According to r2SCAN, a neutral O vacancy defect in LiScTiO₄ [P4₁22, no. 91] has a ΔM_tot per vacancy of 0.00 Bohr magnetons. According to r2SCAN, a neutral N vacancy in Ti7Nb2N9 [R-3m] has a ΔM_tot per vacancy of 0.00 Bohr magnetons. According to r2SCAN, a neutral Ca vacancy defect in Ca₂Sb [I4/mmm, no. 139] has a ΔM_tot per vacancy of 0.00 Bohr magnetons. According to r2SCAN, a neutral Cd vacancy defect in Zr₆PtCd [Pm3̄, no. 200] has a ΔM_tot per vacancy of 0.05 Bohr magnetons. At the r2SCAN level, a neutral N vacancy in CuGa35N36 [P3m1] shows a ΔM_tot per vacancy of 1 Bohr magnetons. At the r2SCAN level, a neutral Sr vacancy in SrSnTe2 [Pm] shows a ΔM_tot per vacancy of 0.00 Bohr magnetons. At the r2SCAN level, a neutral O vacancy defect in KSr₁₅Ir₈Ta₈O₄₈ [R3, no. 146] shows a ΔM_tot per vacancy of 0.00 Bohr magnetons. At the r2SCAN level, a neutral Lu vacancy defect in LuAlO₃ perovskite shows a ΔM_tot per vacancy of 3 Bohr magnetons. According to r2SCAN, a neutral vanadium vacancy defect in ordered VSe₀.₇₅S₀.₂₅ [P6̄m2, no. 187] has a ΔM_tot per vacancy of 1.81 Bohr magnetons. At the r2SCAN level, a neutral Ca vacancy defect in CaRhTe₃ [P2₁/c, no. 14] shows a ΔM_tot per vacancy of 0.00 Bohr magnetons. According to r2SCAN, a neutral Se vacancy defect in Ca₂Mg₂As₂Se [R3̄m, no. 166] has a ΔM_tot per vacancy of 0.00 Bohr magnetons. At the r2SCAN level, a neutral O vacancy defect in LaIrO₃ [Pnma, no. 62] shows a ΔM_tot per vacancy of 0.00 Bohr magnetons. According to HSE06, a neutral O vacancy defect in InSiO₂(AsO₄) [C2, no. 5] has a ΔM_tot per vacancy of 0.00 Bohr magnetons. At the r2SCAN level, a neutral Sn vacancy defect in LaSn₂Se₂I₃ [Cmcm, no. 63] shows a ΔM_tot per vacancy of 0.47 Bohr magnetons. At the r2SCAN level, a neutral N vacancy defect in Ti₃MoN₄ [I4̄3m, no. 217] shows a ΔM_tot per vacancy of 0.00 Bohr magnetons. At the r2SCAN level, a neutral N vacancy defect in Y₅ZrN₆ [C2/m, no. 12] shows a ΔM_tot per vacancy of 0.00 Bohr magnetons. At the r2SCAN level, a neutral Se vacancy in Li8Sr2Al2Sb2Se5 [R-3m] shows a ΔM_tot per vacancy of 0.00 Bohr magnetons. At the r2SCAN level, a neutral Y vacancy defect in LuY₄Co₄Al₃ [Pmc2₁, no. 26] shows a ΔM_tot per vacancy of 0.22 Bohr magnetons. According to r2SCAN, a neutral O vacancy defect in scheelite-type CaMoO₄ has a ΔM_tot per vacancy of 0.00 Bohr magnetons. At the r2SCAN level, a neutral Cd vacancy in RbCdAs [P63/mmc] shows a ΔM_tot per vacancy of 0.00 Bohr magnetons. At the r2SCAN level, a neutral O vacancy defect in Ba₅Nb₅O₁₄ [P2/m, no. 10] shows a ΔM_tot per vacancy of 0.28 Bohr magnetons. At the r2SCAN level, a neutral Ni vacancy in WMo2Ni3Pd3 [Ama2] shows a ΔM_tot per vacancy of 0.00 Bohr magnetons. According to r2SCAN, a neutral Al vacancy defect in W₂AlB₂ [P4/mbm, no. 127] has a ΔM_tot per vacancy of 0.00 Bohr magnetons. According to r2SCAN, a neutral In vacancy in TlInS2 [R-3m] has a ΔM_tot per vacancy of 1 Bohr magnetons.